Simulation summary

Tricarbonyl(1,3-cyclohexadiene)ruthenium adsorbed on a full inhibitor layer of (dimethylamino)trimethylsilane (bound by SiMe3(NMe2) + H* → SiC3H9* + C2H7N; 0.7 per nm²) on methylated amorphous SiO2 as a model for SiOCH, with 2.8 Si–CH3 nm⁻² and 1.4 OH nm⁻² (in-plane cell area 1.45 nm²) was studied in r²SCAN+rVV10 (remark: one patch of a glass that a learned potential made; the slab may have a lower form), where its closest C···O contact, C of the molecule to O of the surface equals 3.03 Å, its height of the precursor's Ru relative to the undisturbed layer's topmost non-H atom equals 0.4 Å and its sum of the Bader net atomic charges over the adsorbed molecule equals 0.00 e.